An O atom (bonded to 1 In and 2 Ga; to 1 In, 2 Ga and 1 Zn without the defect; 3.80 Å from the defect) at an O vacancy (charge +2; the missing O was bonded to 2 In and 2 Zn; nearest metals Zn at 1.6 Å, Zn at 1.9 Å, In at 2.5 Å, In at 2.6 Å and Ga at 3.0 Å) in amorphous InGaZnO4 (cooled at 270 K/ps) was studied in r2SCAN meta-GGA (remark: not checked against measurements; a learned potential made the glass; includes a lasting rearrangement of the glass; without the cell's charged background, about 0.2 eV higher per unit of positive charge; with the core hole its sign may differ), where its O 1s XPS binding energy shift (initial-state approximation) referenced to the mean of all O sites in the defect-free film equals -0.06 eV and its initial-state ΔBE(O 1s) vs. the same atom without the defect equals -0.20 eV.